Calculated properties

formula, symmetry, theory, onset of strong absorption (10 per μm) [eV], reflectance at 589 nm [%], refractive index at 589 nm, extinction coefficient at 589 nm, refractive index at 193 nm, extinction coefficient at 193 nm
CP2OSe2, P212121, Hartree-Fock, 6.975, 10.85, 1.982, 0.000, 2.514, 0.000